4H-SiC in P6_3mc, P_C–O_C complex, lowest-energy configuration for each charge state; HSE06 (remark: the pair may not be bound; its two charges lie on unlike sites or axes; not checked against measurements); CTL (+3/+1) referenced to the valence band edge, cell volume changed hydrostatically by -1.5% 1.281 eV; CTL (+3/+1) referenced to the valence band edge, cell volume changed hydrostatically by +1.5% 1.245 eV; thermodynamic transition level ε(+3/+1) relative to the valence band maximum under -2% biaxial strain in the (001) plane 1.147 eV; thermodynamic transition level ε(+3/+1) relative to the valence band maximum under +2% biaxial strain in the (001) plane 1.220 eV; (+3/+1) charge transition level above the VBM at -1% strain under uniaxial stress along [100], most favorable defect orientation 1.127 eV; (+3/+1) charge transition level above the VBM at +1% strain under uniaxial stress along [100], most favorable defect orientation 1.201 eV